{"formula": "ordered Si0.5Ge0.5(0 0 1) surface", "sg": "No. 15", "case": "13.9 Å slab, dangling bonds saturated with H", "xc": "DFT (PBE)", "valence band maximum below the vacuum level [eV]": 4.7}
{"formula": "C3 N1 Sc4", "sg": "No. 221", "xc": "DFT (PBEsol)", "B0 [GPa]": 174}